Task: estimate the DFT-PBEsol result for the (110) surface of TiMnRhCo (F-43m) (8.4 Å film).
Answer: work function 4.60 eV

Task: estimate the DFT-r2SCAN result for hexagonal CaLaPd4Ga2 (P-6m2).
Answer: lattice constant a 4.389 Å, lattice constant c 9.573 Å, density 7.737 g/cm³, mean distance to the nearest neighbour 2.713 Å and shortest distance between two atoms 2.603 Å

Q: What does HSEsol give for a (001) film of PtCu4 (about 7 Å thick, with Fe for the outermost Cu)?
A: The theoretical band gap is 0.00 eV.

Task: estimate the DFT-HSE06 result for a substitutional hydrogen impurity at the oxygen site (H_O) (site 3 of 4) in monoclinic calcium monoaluminate (CaAl2O4) (P2_1/m) (12.5% H) (remark: doubtful).
Answer: theoretical gap between filled and empty levels 0.420 eV

Q: What does DFT-HSE06 give for a substitutional indium impurity at the copper site (In_Cu) in low-temperature orthorhombic lanthanum copper oxide (1 in 4) (remark: doubtful: it includes the strain energy of another functional's geometry)?
A: The substitution energy is -1.33 eV.

Q: What does DFT-r2SCAN give for orthorhombic TaW5Mo6 (Immm)?
A: The lattice constant a is 4.477 Å, the lattice constant b is 6.336 Å and the lattice constant c is 13.46 Å.

Q: What does DFT-HSE06 give for the (110) surface of YbPtSb (F-43m) (4.6 Å film)?
A: The theoretical band gap is 0.00 eV.

Task: estimate the DFT-r2SCAN result for rhombohedral BaPd2Al (R-3m).
Answer: lattice constant a 4.388 Å and lattice constant c 17.11 Å

Q: What does HISS give for Ti2NbC (C2/m)?
A: The density of states within about 0.2 eV of the Fermi level is 0.658 states/eV per atom and the mean Fermi velocity is 3.498 10⁵ m/s.

Q: What does DFT-HSE06 give for a substitutional oxygen impurity at the nitrogen site (O_N) (site 4 of 4) in monoclinic ordered Ta0.875Nb0.125N (C2) (1 in 24)?
A: The substitution energy is -0.38 eV.

Q: What does DFT-PBEsol give for cubic Ta3V5Mo4Os4 (P-43m)?
A: The energy of formation is -0.30 eV per atom.

Q: What does HSE06+BSE give for Y2NbVO8 (I-4m2)?
A: The binding energy of the lowest direct exciton is 1.575 eV, the energy of the lowest bright exciton is 3.905 eV and the refractive index at 589 nm with excitons is 2.063.

Task: estimate the DFT-r2SCAN result for orthorhombic Sn3PbSe2Te2 (Imm2).
Answer: density 6.580 g/cm³, mean distance to the nearest neighbour 2.959 Å, lattice constant a 6.250 Å, lattice constant b 6.270 Å, lattice constant c 12.57 Å and mean distance from Pb to its 6 nearest neighbours 3.166 Å

Task: estimate the r2SCAN-L result for HMnNiO3 (Cmc21).
Answer: largest spin moment on one atom 3.541 μB

Q: What does r2SCAN+SOC give for rhombohedral Rh2Cu2Zn3 (R-3m)?
A: The volume is 12.9 Å³ per atom.

Q: What does OFR2 give for the (11-20) surface of IrCu3Al6 (P3m1) (8.3 Å film)?
A: The density of states within about 0.2 eV of the Fermi level is 0.269 states/eV per atom.

Task: estimate the PET-OMat-S (machine-learned potential) result for triclinic Ni8SnAs2 (P-1).
Answer: shear modulus (Hill average) 40.27 GPa, Young's modulus (Hill average) 111.7 GPa, Poisson's ratio (Hill average) 0.387, longitudinal speed of sound in a polycrystal 4.944 km/s, transverse speed of sound in a polycrystal 2.127 km/s and elastic Debye temperature 308.1 K

Task: estimate the DFT-HSE06 result for orthorhombic Mn2Fe2PdNi (Amm2).
Answer: theoretical band gap 0.00 eV

Task: estimate the DFT-PBEsol result for TiPd (P4/mmm).
Answer: energy of formation -0.56 eV per atom

Task: estimate the HSE06+D3(BJ) result for Sn3Ge2Se10 (P-1).
Answer: theoretical widest gap near the Fermi level 0.783 eV and theoretical gap between filled and empty levels 0.783 eV

Task: estimate the DFT-r2SCAN result for the (110) surface of tetragonal VW2GeSi5 (I4mm) (4.5 Å film).
Answer: density of states within about 0.2 eV of the Fermi level 0.555 states/eV per atom

Q: What does DFT-PBEsol give for the (100) surface of orthorhombic SrLa5Au6 (Cmmm) (7.9 Å film)?
A: The surface energy is 0.81 J/m².

Task: estimate the DFT-PBEsol result for tetragonal Zr5NbPt2 (P-4m2).
Answer: density of states within about 0.4 eV of the Fermi level 0.971 states/eV per atom

Q: What does DFT-r2SCAN give for tetragonal TiVAl2 (I4/mmm)?
A: The energy of formation is -0.37 eV per atom.

Q: What does DFT-PBEsol give for the (010) surface of Ti2NiAs (P21/m) (7.1 Å film)?
A: The density of states within about 0.2 eV of the Fermi level is 1.151 states/eV per atom.

Q: What does HSE03 give for a sheet of rhombohedral Te2As2Se (R-3m) (2 layers)?
A: The electron affinity is 4.02 eV.

Q: What does DFT-HSE06 give for a substitutional sulfur impurity at the oxygen site (S_O) in tetragonal K5PtAuO2 (P4/mmm) (25% S)?
A: The theoretical widest gap near the Fermi level is 1.134 eV and the theoretical gap between filled and empty levels is 1.020 eV.

Q: What does DFT-HSE06 give for a neutral Sb interstitial in Ba6RhSb2 (P31m) (27-atom cell, from the pure elements) (remark: doubtful: it includes the strain energy of another functional's geometry)?
A: The defect formation energy is -2.33 eV.

Task: estimate the rVV10 result for Lu substituting for Hf (next to 4 S and 2 Se) in Hf3TiS7Se (Cm) (1 in 9).
Answer: theoretical widest gap near the Fermi level 0.404 eV and theoretical gap between filled and empty levels 0.000 eV

Q: What does DFT-r2SCAN give for a substitutional hafnium impurity at the tantalum site (Hf_Ta) in tetragonal Mg3TaPd4 (P4/mmm) (1 in 4)?
A: The substitution energy is -0.74 eV.

Q: What does DFT-r2SCAN give for Ti2Ru4Ni2Al3Si (I4mm)?
A: The density of states within about 0.4 eV of the Fermi level is 0.323 states/eV per atom and the energy of mixing from TiRu2NiAl2 and TiRu2NiSi2 in the P4mm structure is -24.82 meV/atom.

Q: What does DFT-r2SCAN give for a substitutional indium impurity at the gallium site (In_Ga) in rhombohedral Zr2GaC (R3m) (1 in 7)?
A: The substitution energy is 0.11 eV.